DFT results

When BeS (F-43m) is measured, the band gap is 5.5 eV. When BeS (R-3m) is calculated with DFT-LDA, the calculated energy gap is 4.81 eV.
We ran GAM on Rb2Zn2OSeS (Cm) and found that its orientationally averaged effective hole mass (harmonic average) is 0.775 m_0 and its maximum phonon frequency at Γ (simulation cell) is 594.6 cm⁻¹.
When Hf3TaN3 (R3m) (on the lattice of Hf3ZrN3) is calculated with DFT (PBEsol), the DOS within ~0.2 eV of E_F is 0.448 states/eV per atom.
When SrPdAuSi2 (I-4m2) (+2.4% strain along [110], no Poisson relaxation) is calculated with LDA (VWN), the DOS within ~0.2 eV of E_F is 0.456 states/eV per atom.
When MgCd2HgS4 (Amm2) is calculated with PET-OMat-S+D3(BJ) (machine-learned potential), the lowest optical phonon frequency at Γ (imaginary shown as negative) is 25.81 cm⁻¹, the mean κ_lat (T = 300 K) is 2.146 W/mK and the average lattice thermal conductivity of the isotopically pure crystal at 300 K is 2.175 W/mK.
When Cu3AlNi2 (P3m1) (in the Ru3AlNi2 lattice) is calculated with DFT (r2SCAN), the lowest optical phonon frequency at Γ (imaginary shown as negative) is 66.16 cm⁻¹.
We ran hybrid DFT (HSE06) on Au2NiGa (P4/mmm) and found that its single-crystal elastic constant C13 is 143.6 GPa, its single-crystal elastic constant C33 is 169.9 GPa, its single-crystal elastic constant C44 is 57.76 GPa, its Poisson's ratio from the Hill-averaged bulk and shear moduli is 0.398, its polycrystalline longitudinal sound velocity is 3.696 km/s and its S-wave velocity of the polycrystalline material is 1.524 km/s.
When CuPt-ordered Ga2AsP (R3m) is calculated with DFT (PBEsol), the mean atomic volume is 21.4 Å3/atom.
We ran PBEsol+SOC on SnSiGe2 (Fmm2) (+4.5% biaxial strain in the (010) plane) and found that its DOS within ~0.2 eV of E_F is 0.105 states/eV per atom.
We ran hybrid DFT (HSE06) on Sr2TlIO6 (R3) and found that its calculated energy gap is 3.62 eV.
When Ti3Ag (Pm-3n) (-3% biaxial strain parallel to (001), zero out-of-plane strain) is calculated with HISS, the DOS within ~0.2 eV of E_F is 0.636 states/eV per atom, the elastic strain energy is 30.64 meV/atom and the average in-plane stress (tensile positive) is -10.97 GPa.
When In4GaAs3Sb2 (R3m) is calculated with SOGGA, the mean atomic volume is 29.3 Å3/atom.
When CaAgSeCl (R-3m) (+3% biaxial strain parallel to (0001), zero out-of-plane strain) is calculated with HSE06+D3 (remark: without LO-TO splitting), the highest-frequency Γ mode without LO–TO splitting is 241 cm⁻¹.
When Sr2N2Cl (C2/c) (in the Ba2N2Cl lattice) is calculated with HISS (remark: doubtful: a missing or small moment may come from starting with too little spin, or none), the DOS within ~0.2 eV of E_F is 0.154 states/eV per atom.
We ran DFT (PBEsol) on barium pernitride (BaN2) (C2/c) and found that its bulk resistivity at room temperature is 13.8 μΩ·cm.
We ran DFT (r2SCAN) on Au2Se (P-3m1) and found that its DOS within ~0.2 eV of E_F is 0.511 states/eV per atom and its average v_F is 8.960 10⁵ m/s.